DFT-r2SCAN run on cadmium telluride (CdTe), osmium at the cadmium position, net spin 1 μB at charge +1 and 2 μB at charge 0 (remark: the spin is unsure; such values missed their lab check) finished: relaxation energy (charge +1, from the geometry of charge 0) = 0.22 eV, Huang Rhys factor (charge +1, from the geometry of charge 0) = 34, effective phonon energy (charge +1, along the +1/0 configuration coordinate) = 6 meV, relaxation energy (charge 0, from the geometry of charge +1) = 0.21 eV, Huang Rhys factor (charge 0, from the geometry of charge +1) = 32, effective phonon energy (charge 0, along the +1/0 configuration coordinate) = 6 meV
HISS run on alpha-quartz SiO2 (P3221), P on Si's site next to P on Si's site, net spin 1 μB at charge +1 and 0 μB at charge 0 (remark: one charge is never the lowest (negative U); such values missed their lab check) finished: relaxation energy (charge +1, from the geometry of charge 0) = 2.19 eV, relaxation energy (charge 0, from the geometry of charge +1) = 2.69 eV
DFT-r2SCAN run on monoclinic HfO2 (P21/c), Ta on Hf's site next to interstitial H, net spin 1 μB at charge -1 and 2 μB at charge -2, in a metastable form at charge -1 (remark: the pair isn't bound at some charges; from an extrapolated curve; such values missed their lab check) finished: relaxation energy (charge -2, from the geometry of charge -1) = 0.68 eV, Huang Rhys factor (charge -2, from the geometry of charge -1) = 16
DFT-r2SCAN run on β-Si3N4 (P63/m), Ge on Si's site next to P on Si's site, net spin 1 μB at charge 0 and 0 μB at charge -1, in a metastable form at charge 0 (remark: one charge is never the lowest (negative U); it has rearranged away from the named sites; such values missed their lab check) finished: relaxation energy (charge 0, from the geometry of charge -1) = 1.70 eV, relaxation energy (charge -1, from the geometry of charge 0) = 2.96 eV
DD-r2SCAN run on bixbyite indium oxide, bromine at the oxygen position, net spin 1 μB at charge +2 and 0 μB at charge +1 (remark: from an extrapolated curve; such values missed their lab check) finished: relaxation energy (charge +2, from the geometry of charge +1) = 1.09 eV, Huang Rhys factor (charge +2, from the geometry of charge +1) = 51
DFT-r2SCAN run on zinc oxide (ZnO), phosphorus at the oxygen position, net spin 1 μB at charge +4 and 0 μB at charge +3 (remark: it has rearranged away from the named sites; one charge is never the lowest (negative U); the same atoms are lower as another defect; an unsure charge correction; one charge would lose its carrier to a band; such values missed their lab check) finished: relaxation energy (charge +4, from the geometry of charge +3) = 0.87 eV, relaxation energy (charge +3, from the geometry of charge +4) = 0.93 eV
HISS run on zircon-type hafnium silicate, silicon on the hafnium site, net spin 1 μB at charge -1 and 0 μB at charge -2 (remark: such values missed their lab check) finished: relaxation energy (charge -1, from the geometry of charge -2) = 1.74 eV, Huang Rhys factor (charge -1, from the geometry of charge -2) = 30, effective phonon energy (charge -1, along the -1/-2 configuration coordinate) = 53 meV, relaxation energy (charge -2, from the geometry of charge -1) = 1.61 eV, Huang Rhys factor (charge -2, from the geometry of charge -1) = 34, effective phonon energy (charge -2, along the -1/-2 configuration coordinate) = 43 meV
DFT-HSE06 run on HZO (HfZrO4) (Pc), hafnium vacancy defect, net spin 1 μB at charge -3 and 0 μB at charge -4 (remark: one charge is never the lowest (negative U); such values missed their lab check) finished: relaxation energy (charge -3, from the geometry of charge -4) = 1.34 eV, Huang Rhys factor (charge -3, from the geometry of charge -4) = 37, effective phonon energy (charge -3, along the -3/-4 configuration coordinate) = 31 meV, relaxation energy (charge -4, from the geometry of charge -3) = 1.73 eV, Huang Rhys factor (charge -4, from the geometry of charge -3) = 48, effective phonon energy (charge -4, along the -3/-4 configuration coordinate) = 33 meV
DFT-HSE06 run on α-alumina (R-3c), complex formed by carbon at the aluminum position and an oxygen vacancy defect, net spin 0 μB at charge +3 and 1 μB at charge +2, in a metastable form at charge +3 (remark: one charge is never the lowest (negative U); such values missed their lab check) finished: relaxation energy (charge +3, from the geometry of charge +2) = 2.34 eV, Huang Rhys factor (charge +3, from the geometry of charge +2) = 31, effective phonon energy (charge +3, along the +3/+2 configuration coordinate) = 71 meV, relaxation energy (charge +2, from the geometry of charge +3) = 2.23 eV, Huang Rhys factor (charge +2, from the geometry of charge +3) = 27, effective phonon energy (charge +2, along the +3/+2 configuration coordinate) = 78 meV
HISS run on InGaZnO4 (P2/m), N on O's site next to a vacancy of Zn, with its cations ordered, on the O site with 2 Ga + 2 Zn neighbours at a mean 1.99 Å, net spin 2 μB at charge +1 and 1 μB at charge 0 (remark: one charge is never the lowest (negative U); such values missed their lab check) finished: relaxation energy (charge +1, from the geometry of charge 0) = 1.52 eV, Huang Rhys factor (charge +1, from the geometry of charge 0) = 41, effective phonon energy (charge +1, along the +1/0 configuration coordinate) = 34 meV, relaxation energy (charge 0, from the geometry of charge +1) = 1.60 eV, Huang Rhys factor (charge 0, from the geometry of charge +1) = 40, effective phonon energy (charge 0, along the +1/0 configuration coordinate) = 37 meV
DFT-r2SCAN run on cubic diamond (carbon), complex formed by a vacancy and hydrogen in an interstitial position, net spin 0 μB at charge +1 and 1 μB at charge 0 (remark: may be a broken-symmetry spin state; such values missed their lab check) finished: relaxation energy (charge +1, from the geometry of charge 0) = 0.11 eV, Huang Rhys factor (charge +1, from the geometry of charge 0) = 1.2, effective phonon energy (charge +1, along the +1/0 configuration coordinate) = 95 meV, relaxation energy (charge 0, from the geometry of charge +1) = 0.12 eV, Huang Rhys factor (charge 0, from the geometry of charge +1) = 1.2, effective phonon energy (charge 0, along the +1/0 configuration coordinate) = 97 meV
HISS run on 4H-silicon carbide, complex formed by nitrogen at the carbon position and a carbon vacancy defect, on the hexagonal site of C and the quasi-cubic site of C, net spin 1 μB at charge +2 and 0 μB at charge +1 (remark: a lower electronic state was found; the pair isn't bound at some charges; such values missed their lab check) finished: relaxation energy (charge +2, from the geometry of charge +1) = 0.84 eV, Huang Rhys factor (charge +2, from the geometry of charge +1) = 27, effective phonon energy (charge +2, along the +2/+1 configuration coordinate) = 29 meV, relaxation energy (charge +1, from the geometry of charge +2) = 0.95 eV, Huang Rhys factor (charge +1, from the geometry of charge +2) = 23, effective phonon energy (charge +1, along the +2/+1 configuration coordinate) = 39 meV